| formula | symmetry | system | method | calculated band gap [eV] | expt. |
|---|---|---|---|---|---|
| NbMoW6 | Pmmn | 2 + 2 superlattice | MS0 | 0.00 | - |
| Cr$_{6}$SnGe | P$\bar{6}$m2, hexagonal | 1 + 1 superlattice | DFT (r2SCAN) | 0.00 | - |
| SrAt2 | P-3m1 | - | HSE06+D3 | 3.80 | - |
| scheelite-type BaMoO4 | I41/a | - | hybrid DFT (HSE06) | 5.52 | optical gap = 4.5 eV (scheelite, powder, ball-milled 5 h at 500 rpm, crystallite size 24 nm, UV-Vis absorption) |
| CoPb$_{2}$ | I4/mcm, tetragonal | - | HISS | 0.00 | - |
| MoB | I4$_{1}$/amd, tetragonal | - | DFT (LDA) | 0.00 | band gap = 0 eV (α, metallic, no gap) |
| CuInTe$_{2}$ | Pmn2$_{1}$, orthorhombic | - | DFT (LDA) | 0.00 | CuInTe2 (chalcopyrite, I-42d): band gap = 0.95 eV (298 K) |
| LaAg$_{2}$Al$_{2}$ | I4/mmm, tetragonal | - | WC | 0.00 | - |
| La2CoNiCu2Si4 | P21/m | 2 + 2 superlattice | DFT (r2SCAN) | 0.00 | - |
| La$_{2}$Pd$_{4}$Sb$_{2}$AsP | P2$_{1}$/m, monoclinic | 2 + 2 superlattice | hybrid DFT (HSE06) | 0.00 | - |
| Be$_{4}$CoAl | F$\bar{4}$3m, cubic | - | PBEsol+DMFT | 0.51 | - |
| CsAgCdSe$_{2}$ | I$\bar{4}$m2, tetragonal | - | mBJ | 1.79 | - |
| SrLaAu$_{4}$Sn$_{4}$ | P4mm, tetragonal | 1 + 1 superlattice | DFT-PBEsol | 0.00 | - |
| Co$_{2}$Ir$_{2}$Rh | P4/m, tetragonal | 1 + 1 superlattice | PBEsol+SOC | 0.00 | - |
| AuIn$_{2}$ | I4/mcm, tetragonal | - | r2SCAN-L | 0.00 | AuIn2 (Fm-3m): band gap = 0 eV (a metal, no gap) |
| Ga$_{2}$BiSb | P$\bar{4}$m2, tetragonal | 2 + 2 superlattice | DFT-PBEsol | 0.00 | - |